First-principles data

Compound; Space group; Theory; ρ [g/cc]; Energy above the convex hull of competing phases [meV per atom]; Atomisation energy per atom [eV per atom]
YBO3; R-3c; r2SCAN+rVV10; 4.16; 41; 7.23
Cs₂O₇Sc₄; #12; r2SCAN+rVV10; 4.72; 4; 6.29